With r2SCAN+SOC, we obtain for NaBiPd2F8 (I422) a valence-band spin splitting of 0.00 meV, a conduction band spin-splitting energy of 22 meV and a spin-splitting coefficient αCB of 0.21 eV Å. With r²SCAN, we obtain for La5Ni (Cm) a free-carrier plasma frequency of 2.24 eV, a root mean square (RMS) electron velocity on the Fermi surface of 2.54 ×10⁵ m/s, a bulk resistivity × electron mean free path of 27.2 ×10⁻¹⁶ Ω m², a lowest plasma frequency ωp of 1.70 eV, a largest principal value of ωp of 2.61 eV and a resistivity scaling figure of merit ρλ for the best axis of 20.6 ×10⁻¹⁶ Ω m².